Simulation summary

| Formula | Space group | Case | Theory | Result |
|---|---|---|---|---|
| Pd2Te3 | R-3m | neutral Te-on-Pd antisite, 35-atom cell | r2SCAN+SOC | density of states N(E) averaged over approximately EF ± 0.4 eV 0.518 states/eV per atom |
| Fe3AlGe | R-3m | (10-11) surface, 8.4 Å film | HISS | density of states N(E) averaged over approximately EF ± 0.2 eV 0.221 states/eV per atom; spin polarization near the Fermi level 42.18 %; largest atomic spin magnetic moment 2.943 Bohr magnetons |
| (001) VMo2 surface | I4/mmm | 18.4 Å thick | HSE06 | density of states N(E) averaged over approximately EF ± 0.2 eV 0.800 states/eV per atom |
| LaScV2O8 | I-4m2 | - | PBEsol+U | CBM effective mass 1.17 m₀ |
| HfZr3Ir4Ni4 | Cm | - | r2SCAN | density of states N(E) averaged over approximately EF ± 0.4 eV 0.712 states/eV per atom; enthalpy of mixing ΔH_mix from the Cmcm end members HfIrNi and ZrIrNi 0.418 meV per atom |
| Sr2Au2Sb | Immm | - | PBEsol | density of states N(E) averaged over approximately EF ± 0.2 eV 0.484 states/eV per atom |
| (001) VNbO4 surface | C2/m | 12.5 Å thick | PBEsol | specific surface energy 0.78 J m⁻² |
| SnSi2As4 | P-42m | - | PBEsol | density of states N(E) averaged over approximately EF ± 0.4 eV 0.161 states/eV per atom |